PBEsol on r2SCAN+rVV10 geometries gives a free-standing (101) film of 6 cation layers cut from tetragonal (P42/nmc) HfO2 (indexed on a 3.6 × 3.6 × 5.2 Å cell, with 2 H2O taken up on each face, doped with 2 Al for Hf and 1 O vacancy per 45 Å² cell, dopants in the outermost cation layer at the face with the lower vacuum level before doping) (remark: the same calculation in r2SCAN+rVV10 missed its lab check; includes the doped film's leaving its phase) a ΔE_seg vs. mid-slab site (< 0 if segregation is favored) of -0.450 eV per Al. PBEsol on r2SCAN+rVV10 geometries gives an unsupported ultrathin film of rutile-phase SnO2 (P42/mnm) consisting of 6 cation planes parallel to (110) (2×1, bare, 2 Al for Sn and 1 O vacancy per cell (43 Å²), dopants in the cation layer just beneath the outermost one) (remark: the same calculation in r2SCAN+rVV10 missed its lab check) a ΔE_seg vs. mid-slab site (< 0 if segregation is favored) of 0.095 eV per Al.